Within r²SCAN, Pt diffusion along the Σ9 (221)[1-10] STGB in fcc Cu (remark: this method missed its lab check) is found to have a segregation energy, E_seg, with respect to the most stable bulk site in Cu (negative for attraction) of -0.12 eV.